DFT results

## GaZrH3 (C2/c), substitutional fluorine on the hydrogen site (F_H) (next to 2 Ga, 2 H and 1 Zr), substituted fraction x = 1/18
PET-MAD-S 1.6 (machine-learned potential) results
ΔE_sub: -3.35 eV

## NbSi2C3 (11-20) surface (P3m1), 9.4 Å thick film
LDA results
vacuum work function: 4.28 eV

## tetragonal zircon VBiO4, neutral bismuth vacancy (Vac_Bi), supercell size: 36 atoms
PBE results
average outward movement of the atoms coordinating the defect site: 0.086 Å
maximum change in position of a host atom: 0.220 Å

## InAlN2 (P3m1), C substituting for N (next to 4 Al), 25% C
LDA results
remark: doubtful
total spin magnetic moment of the cell: 0.173 Bohr magnetons
largest local spin magnetic moment μ_spin: 0.146 Bohr magnetons

## Al3GaZnMgO8 (R3m)
PBE+D3(BJ) results
E_f: -2.67 eV per atom

## Nb2TaCN2 (P3m1), neutral tantalum-on-niobium antisite (Ta_Nb) (next to 6 N), pure-element reservoirs, 24-atom supercell
PBEsol results
defect formation enthalpy ΔH_f: 0.03 eV

## zinc-blende GaN
PBE results
calculated E_gap: 1.84 eV
experiment: band gap = 3.3 eV (zincblende, 0 K, direct)

## Hg3Li (P63/mmc)
vdW-DF-cx results
electronic density of states near the Fermi level (within about 0.2 eV): 0.290 states/eV per atom

## Pb2Mo (0001) surface (P6222), 7.6 Å thick film
PW91 results
vacuum work function: 3.50 eV

## CsCl-type AgSc (110) surface, 9.7 Å thick film
r2SCAN+rVV10 results
vacuum work function: 3.78 eV

## SnGeSSe (Pm), sheet, 1-layer-thick film
HSE06 results
calculated E_gap: 1.87 eV

## GaIn3Te2Se2 (Cm), sheet, layer count 2
HSE06 results
calculated E_gap: 1.38 eV

## Si4Ge3C (P-43m)
rSCAN results
mean atomic volume: 18.1 A^3/atom

## In2AlScO6 (R3)
LDA results
remark: doubtful: it includes the strain energy of another functional's geometry
E_f: -2.73 eV per atom

## chalcopyrite SnCdAs2 (110) surface, 8.6 Å thick film
PBE+D3 results
electron affinity χ: 4.13 eV
experiment: SnCdAs2 (I-42d): electron affinity = 4.9 eV

## BeLiAs (001) surface (P4/nmm), 18.2 Å thick film
LDA results
average nearest-neighbour interatomic distance: 2.408 Å
film thickness (nucleus to nucleus): 16.12 Å
shortest interatomic contact: 2.297 Å

## NiFeMn2 (P4/mmm)
PBEsol results
elastic constant C12: 181.9 GPa
elastic constant C13: 157.6 GPa
elastic constant C33: 227.3 GPa
elastic constant C44: 138.8 GPa
largest local spin magnetic moment μ_spin: 2.800 Bohr magnetons
Poisson's ratio (Hill): 0.310

## PdPtSi2 (100) surface (Pmn21), 3.5 Å thick film
LDA results
average nearest-neighbour interatomic distance: 2.396 Å
film thickness (nucleus to nucleus): 2.533 Å
shortest interatomic contact: 2.396 Å

## Ga4InPSb4 (010) surface (Cm), 6.4 Å thick film
PBEsol results
average nearest-neighbour interatomic distance: 2.550 Å
film thickness (nucleus to nucleus): 5.049 Å
shortest interatomic contact: 2.324 Å

## AlYO3 (R-3c)
PBE results
a: 5.305 Å
unit-cell parameter c: 12.75 Å
crystal density: 5.254 g cm⁻³
average nearest-neighbour interatomic distance: 1.975 Å
shortest interatomic contact: 1.908 Å
experiment: AlYO3 (perovskite, Pnma): density = 5.37 g/cm³ (single crystal)

## Ti5SiN8 (I-4), neutral interstitial lithium atom (Li_i), pure-element reservoirs, 28-atom supercell
PBEsol results
remark: doubtful: it includes the strain energy of another functional's geometry
defect formation enthalpy ΔH_f: -0.21 eV

## HgAc4LiGe2 (R-3m)
PBEsol results
electronic density of states near the Fermi level (within about 0.4 eV): 0.847 states/eV per atom

## Al4BAs4Sb (Cm)
r2SCAN results
a: 20.66 Å
b lattice parameter: 3.941 Å
unit-cell parameter c: 5.636 Å
conventional unit-cell parameter β: 105.7 °

## ZnSiN2 (R3m)
PBE results
remark: without LO-TO splitting
maximum zone-center phonon frequency (no LO-TO splitting): 985 1/cm